{"compound": "(0001)-oriented α-Al2O3 with a hydroxylated surface (15.3 bridging OH sites/nm²)", "system": "band of the antisymmetric Hf-O stretch of O bonded to two Al and Hf (mixed with the skeletal bend at Al bonded to six O; one mode per cell) at the reacting site after the step O-H* + O-HfCl3* → (O)2HfCl2* + HCl (earlier: HfCl4 binds at O-H and loses Cl as HCl), simulation cell of 1.4 nm²", "method": "PBEsol", "remark": "the product may have lower forms", "mean length of the stretching bonds [Å]": 1.923}
{"compound": "otherwise hydrogen-terminated Si(110) surface", "system": "band of the bend of GeH bonded to three Si (2 modes per cell) at the reacting site before the step Cl* + H* → HCl(g) (at two bonded surface atoms (Si-Cl and Ge-H)), simulation cell of 1.3 nm²", "method": "rev-vdW-DF2", "remark": "not checked against measurements", "infrared intensity (per cell, field normal to the surface) [km/mol]": 1.4}
{"compound": "gaseous As(iPr)Cl2", "system": "name: dichloro(isopropyl)arsine", "method": "ωB97X-D3(BJ)", "zero-point energy [eV]": 2.653}
{"compound": "bare Ir(111)", "system": "C atom (bonded to H, N and C, and to Ir of the surface; one of 2 alike) of intact adsorbed pyridine, coverage 0.98 per nm²", "method": "RPBE ΔSCF on r2SCAN+rVV10 geometries", "remark": "its lab check passed, but had no case like this", "core-level C 1s binding energy (from the Fermi level, calibrated to one measured line) [eV]": 284.86}
{"compound": "a-InGaZnO4 at a low density of 4.75 g/cm³", "system": "O atom (neighbours Zn at 1.90 Å (which has 4 O), Zn at 1.93 Å (4 O), In at 2.08 Å (4 O)), defect-free, melt-quenched sample 3, broadened by 1 eV, energy scale aligned to the experimental peak of ZnO", "method": "LAK with a full core hole on r2SCAN geometries", "remark": "not checked against measurements; a learned potential made the glass", "peak cross-section of the O K-edge absorption (1st of 3 peaks) [Mb]": 0.92, "peak cross-section of the O K-edge absorption (2nd of 3 peaks) [Mb]": 0.40, "peak cross-section of the O K-edge absorption (3rd of 3 peaks) [Mb]": 0.52}
{"compound": "Mg in place of one Cu atom in the top plane of the Cu(111) surface", "method": "r2SCAN+rVV10 on rescaled rev-vdW-DF2 geometries", "remark": "the same calculation in rev-vdW-DF2 missed its lab check on pure metals", "substitution energy (Mg taken from solid Mg, Cu returned to solid Cu) [eV]": -0.58, "segregation energy (from the like site 4.1 Å deep, negative if this site is favored) [eV]": -0.67}
{"compound": "amorphous In-Ga oxide (In:Ga = 1:2)", "system": "O atom (bonded to 2 In and 1 Ga; 2.70 Å from the defect) at interstitial H (charge -1; as a hydroxyl; nearest metals In at 2.4 Å, In at 2.7 Å, In at 2.7 Å, In at 2.8 Å and In at 3.0 Å)", "method": "HSE06 on r2SCAN geometries", "remark": "such values missed their lab check; a learned potential made the glass; it may ionize in a larger cell; metals trap two of the electrons, and in HSE06 such forms are almost never as stable as charge +1; includes a lasting rearrangement of the glass", "quadrupole coupling C_Q of ¹⁷O [MHz]": 5.44}
{"compound": "monoclinic hafnium oxide", "space_group": "P21/c, #14", "system": "palladium at the hafnium position, charge 0, atom: O with 1 Pd at 1.96 Å and 2 Hf at 2.07 to 2.10 Å, 2.0 Å from the defect", "method": "r2SCAN ΔSCF", "remark": "such values missed their lab check", "core-level O 1s binding-energy shift (relative to the same site in the perfect crystal) [eV]": 0.45, "core-level O 1s binding-energy shift (relative to the mean over O's sites in the perfect crystal) [eV]": 0.21, "initial-state part of the O 1s shift (relative to the same site in the perfect crystal) [eV]": 1.05, "final-state (screening) part of the O 1s shift (relative to the same site in the perfect crystal) [eV]": -0.60}
{"compound": "CCCHCC(ads) → CCHCC(ads) + C(ads) on Ru(10-11)", "method": "rev-vdW-DF2", "C-C distance in the transition state (breaking bond) [Å]": 1.92, "magnitude of the transition state's imaginary frequency (rigid slab) [cm-1]": 320, "net Bader charge on the adsorbate in the transition state [e]": -1.66, "zero-point correction to the forward barrier [eV]": -0.05}
{"compound": "β-Si3N4(0001) (6.0 NH2/nm², 6.0 NH/nm²)", "system": "O atom (in C12H27HfO3; bonded to C and Hf; accepting an H bond from N; one of 3 alike) of the adsorbed product of the step N-H* + Hf(OtBu)4 → N-Hf(OtBu)3* + tBuOH, θ = 0.67 nm⁻²", "method": "PBEsol ΔSCF on r2SCAN+rVV10 geometries", "remark": "its lab check passed, but had no case like this; the product may have lower forms", "core-level O 1s binding energy (from the vacuum level of the adsorbate-free surface, calibrated to one measured line) [eV]": 535.05}
{"compound": "W", "space_group": "Im-3m", "system": "Cl migration by the interstitial mechanism", "method": "RPBE on rescaled r2SCAN geometries", "remark": "not checked against measurements", "migration barrier for diffusion in three dimensions (without zero-point energy) [eV]": 0.18, "migration barrier for diffusion in three dimensions (with zero-point energy from r2SCAN) [eV]": 0.16}
{"compound": "α-cristobalite SiO2(101) terminated by 4.9 non-geminal single silanol groups per nm²", "system": "reaction O-WCl4* + AlMe3 → O-WMeCl3* + AlMe2Cl (ligand swap with a co-reactant; following O-H* + WCl5 → O-WCl4* + HCl; the grafted W is bonded to one O and one OH of the surface), surface supercell of 1.63 nm²", "method": "rev-vdW-DF2//r2SCAN+rVV10", "remark": "not checked against measurements", "activation barrier (from the adsorbed state) [eV]": 0.00, "transition-state energy (relative to the separated reactants) [eV]": -0.90, "reverse barrier (from the adsorbed products) [eV]": 0.81, "overall barrier (largest rise from any state to a later one, desorption included) [eV]": 1.13}
{"compound": "surface reaction Al(CH3)3(ads) + MoF6(ads) → Al(CH3)3F(ads) + MoF5(ads) on Mo(110)", "method": "optB88-vdW//rev-vdW-DF2", "remark": "the same calculation in rev-vdW-DF2 missed its lab check; an adsorbed state has a lower form, perhaps behind a barrier; only an estimate, as no saddle converged; the top lies below the separated reactants or products", "activation barrier from the separately adsorbed reactants [eV]": -0.58}
{"compound": "gaseous arsenic trichloride (AsCl3)", "system": "As atom (bonded to 3 Cl), isolated molecule", "method": "r2SCAN ΔSCF on r2SCAN+rVV10 geometries", "remark": "its lab check passed, but lacked some of these elements; its calibration, in a metal, may not carry over", "core-level As 3d5/2 binding energy (from the vacuum level, calibrated to one measured line) [eV]": 51.48}
{"compound": "silicon carbide", "space_group": "P63mc, #186", "system": "B_C at a 90° C-core Shockley partial on the (0001) basal plane, 4H polytype, Burgers vector 1/3⟨1-100⟩, line along ⟨11-20⟩, glide plane (0001), core structure: glide set, with the double-period reconstruction, one defect per 12.3 Å of line", "method": "r2SCAN", "distance from B to its nearest atom (in the bulk, charge -1) [Å]": 1.91, "Löwdin charge of B (in the bulk, charge -1) [e]": -1.15}
{"compound": "SiO2 on Si(001) (model 2)", "system": "Si atom (bonded to 1 H at 1.48 Å, 2 O at 1.61 to 1.64 Å and 1 Si at 2.36 Å; bonded to the added H; 0.6 Å into the Si from the interface) at a regular Si-Si bond with added 2 H (charge 0; 1.3 Å into the Si from the interface) in a stack", "method": "PBEsol ΔSCF on HSE06 geometries", "remark": "atoms' shifts narrowly missed their lab check; one small model of the interface; atoms move off their sites; the named bond stays whole, and another breaks; the frozen core made Si's shifts 12% too large in test molecules", "core-level Si 2p binding-energy shift (relative to the mean line inside the Si without the defect) [eV]": 1.62, "initial-state part of the Si 2p shift (relative to the mean line inside the Si without the defect) [eV]": 0.56, "final-state (screening) part of the Si 2p shift (relative to the mean line inside the Si without the defect) [eV]": 1.06}
{"compound": "TiSi2", "space_group": "Fddd", "system": "interstitial S, with a the shortest axis and c the longest", "method": "r2SCAN + defect scattering theory", "remark": "not checked against measurements; a host atom left its site as it relaxed", "residual resistivity in the dilute limit (averaged over directions) [μΩ cm per at.%]": 15.0, "residual resistivity in the dilute limit (along a) [μΩ cm per at.%]": 12.9, "residual resistivity in the dilute limit (along b) [μΩ cm per at.%]": 16.7, "residual resistivity in the dilute limit (along c) [μΩ cm per at.%]": 15.5}
{"compound": "a single Hf adatom on bare TiN(100)", "method": "r2SCAN+rVV10", "remark": "this method missed its lab check on barriers; the program warned about an electronic state", "hopping diffusion barrier in the easiest direction [eV]": 0.337}
{"compound": "the reaction C2H2* → 2 CH* on Si-terminated Mo3Si(110)", "method": "harmonic transition-state theory on optB88-vdW//rev-vdW-DF2", "remark": "the same calculation in rev-vdW-DF2 missed its lab check on barriers", "log10 of the forward rate constant in s⁻¹ (200 °C)": 3.3, "log10 of the forward rate constant in s⁻¹ (300 °C)": 5.1, "log10 of the forward rate constant in s⁻¹ (400 °C)": 6.4, "log10 of the backward rate constant in s⁻¹ (300 °C, per site at unit coverages)": 7.6, "log10 of the reaction probability per collision from the gas (300 °C)": 0.0}
{"compound": "GaN(0001), with NH2 on three in four of the top Ga atoms and NH3 on the rest, after replacing 2.9 NH2 per nm² by F", "system": "1.05 nm² cell", "method": "r2SCAN+rVV10", "remark": "the polar slab has an unscreened field", "mean Bader charge before the modification (surface Ga bonded to 1 F of the added atoms) [e]": 1.68, "mean Bader charge after the modification (surface Ga bonded to 1 F of the added atoms) [e]": 1.77, "mean length of the intact back bonds to N before the modification (surface Ga bonded to 1 F of the added atoms) [Å]": 1.949, "mean length of the intact back bonds to N after the modification (surface Ga bonded to 1 F of the added atoms) [Å]": 1.925}
{"compound": "reaction AlBr3(C2H4)(g) + e⁻ → AlBr2(C2H4)⁺(g) + Br(g) + 2e⁻", "method": "r2SCAN-D4//ωB97X-D3(BJ)", "remark": "not checked against measurements", "thermochemical threshold energy at 0 K [eV]": 10.76}
{"compound": "ZrCl4 on θ-TaN(0001) carrying a complete NH overlayer in the lattice sites of the next N layer", "system": "coverage 1.12 × 10¹⁴ cm⁻², molecular state", "method": "r2SCAN+rVV10", "remark": "an idealized termination", "net Bader charge on the adsorbate [e]": -0.21, "work function change on adsorption [eV]": 3.34}
{"compound": "scandium trialuminide", "space_group": "Pm-3m, #221", "system": "indium at the scandium position", "method": "r2SCAN", "remark": "not checked against measurements", "solution energy (against bulk In and bulk Sc) [eV]": 3.69}
{"compound": "gaseous W(PF3)", "system": "name: (trifluorophosphine)tungsten", "method": "ωB97M-V//ωB97X-D3(BJ)", "remark": "a ground state's spin is unsure", "W 5d share of the orbital emptied by vertical ionization [%]": 71, "P 3p share of the orbital emptied by vertical ionization [%]": 17, "F 2p share of the orbital emptied by vertical ionization [%]": 6, "share of the orbital emptied by vertical ionization that lies outside the free atoms' occupied shells [%]": 5, "root-mean-square radius of the orbital emptied by vertical ionization [Å]": 1.6}